V$_7$Si$_{16}$ (F222, #22)
functional: r2SCAN meta-GGA
remark: the magnetic order is undecided
net magnetic moment μ: 0.03 μB/atom

Sr$_2$C (P4$_2$/mnm, #136)
functional: r²SCAN+D3
net magnetic moment μ: 0.03 μB/atom

CaTa2O6 (Amm2)
functional: r2SCAN meta-GGA
net magnetic moment μ: 0.00 μB/atom

TaOsIr$_2$ (P4/mmm, #123)
functional: r2SCAN meta-GGA
net magnetic moment μ: 0.00 μB/atom

ordered GaSe$_{0.25}$S$_{0.75}$ (P6$_3$/mmc, #194)
functional: HSE06 hybrid DFT
net magnetic moment μ: 0.00 μB/atom

Sr$_4$CoNi$_3$B$_4$N$_4$ (P$\bar{4}$2m, #111)
functional: r2SCAN meta-GGA
net magnetic moment μ: 0.00 μB/atom

LaNi$_4$Sn$_2$ (I4/mcm, #140)
functional: r2SCAN meta-GGA
net magnetic moment μ: 0.00 μB/atom

Mo$_3$ZnSi$_5$ (C2, #5)
functional: r2SCAN meta-GGA
net magnetic moment μ: 0.00 μB/atom

K2NaMoO5 (Pbcm)
functional: r²SCAN+U
net magnetic moment μ: 0.00 μB/atom

YAsO$_4$ (P4/nbm, #125)
functional: r2SCAN meta-GGA
net magnetic moment μ: 0.00 μB/atom

LiLu2BiO6 (P21/c)
functional: r2SCAN meta-GGA
net magnetic moment μ: 0.00 μB/atom

MnFe$_2$Co (I4/mmm, #139)
functional: r2SCAN meta-GGA
net magnetic moment μ: 0.69 μB/atom